| crystal | method | average Bader volume of Rb [Å^3] | average Bader volume of S [Å^3] |
|---|---|---|---|
| antifluorite Rb2S | r2SCAN+rVV10 | 30.6 | 45.5 |